crystal	space group	system	functional	remark	result
wurtzite AlN	P63mc	O on N's site next to O on N's site, charge +1, spin 1/2, about Cs symmetry, nucleus: Al with 4 N at 1.88 to 1.90 Å, 5.3 Å from the atom with the most spin	PBEsol on HSE06 geometries	this charge is never the stable one	²⁷Al quadrupolar coupling constant -1.70 MHz; atomic spin population (Voronoi partitioning) 0.014 electrons
alpha-alumina	R-3c	La dopant on an Al site paired with a La dopant on an Al site, charge +1, spin 1/2, about C1 symmetry, nucleus: Al with 6 O at 1.80 to 2.01 Å, 1.96 Å from the atom with the most spin	DFT-HSE06	-	²⁷Al quadrupolar coupling constant 4.30 MHz; EFG asymmetry parameter η 0.58; atomic spin population (Voronoi partitioning) -0.008 electrons; spin-up minus spin-down s occupation in the atom's PAW sphere -0.002 electrons; p-orbital spin population in the atom's PAW sphere -0.004 electrons; d-orbital spin population in the atom's PAW sphere -0.002 electrons